First-principles data

According to DFT (r2SCAN), SrV2O5 (space group Pmmn) (start: r²SCAN) has a band gap of the r2SCAN starting point for G0W0 of 1.18 eV.